Calculated properties

TiLiNSe [No. 59]; r2SCAN+rVV10; calculated electronic band gap 0.00 eV
P4O6S4 [No. 161]; hybrid DFT (HSE06); calculated minimum vertical gap between the valence and conduction bands 5.68 eV
NbCaN2 [No. 166]; isotropic Eliashberg theory in PBEsol; isotropic Eliashberg Tc 19.9 K
W2O5Cl2 [No. 42]; r2SCAN+D4; total magnetic moment per atom 0.00 Bohr magnetons per atom
CuBa2P2 [No. 12]; r2SCAN+rVV10; heat of formation -0.81 eV/atom
NaH [No. 216]; G0W0@r2SCAN; minimum direct band gap Eg (G0W0 on r2SCAN) 7.05 eV; G₀W₀/r²SCAN gap difference Eg(direct) − Eg(fundamental) 0.73 eV
ordered ZrSe1.5S0.5 [No. 166], gap: G0W0, wavelength: 1550, thickness: 500; r2SCAN with independent particles and G0W0's gap, at long wavelengths; static refractive index in the independent-particle approximation 3.05; Δn(ω→0) in the IPA 0.093
Sn3Sb2Te3 [Amm2]; DFT (r2SCAN); atomic volume 32.1 A^3/atom
Rh2LuLi [No. 225], wavelength: 633, thickness: 10; DFT-PBEsol; chroma in the L*a*b* color space 2; flat-surface absorptance averaged over the solar spectrum 36 %; luminous transmittance in daylight (10 nm film) 26 %; hyperbolic bandwidth 0.00 eV; variation of reflectance R with polarisation at 633 nm 0 points; average 400–700 nm optical absorption per particle volume for a small spherical nanoparticle in water 19.2 μm² per μm³
BaCu6P2 [P4/mmm]; PBEsol, Reuss's bound at 300 K; PBEsol Reuss bulk modulus KR at 300 K 79.4 GPa
GaSbO3 [R3m]; hybrid DFT (HSE06); calculated minimum vertical gap between the valence and conduction bands 4.63 eV
InOBr [Pmmn]; vdW-DF-cx; total magnetic moment per atom 0.00 Bohr magnetons per atom